DFT results

| Formula | Space group | Method | Remark | Result |
|---|---|---|---|---|
| NiMn3(PO4)4 | Pm | r2SCAN+U | - | saturation magnetization 0.57 T; electron spin polarisation at ε$_{F}$ 100 % |
| ErSbO4 | P21/c | r2SCAN shifted to the HSE06 gap | 4f levels left out | direct absorption onset at α = 1 μm⁻¹ 4.48 eV; calculated optical absorption onset relative to E$_{g}$ 0.17 eV; direct absorption onset at α = 10 μm⁻¹ 5.21 eV; α$_{direct}$ at λ = 589 nm 0.00 per μm; ideal solar cell efficiency for a 0.5 μm thick absorber with direct absorption only 0.0 % |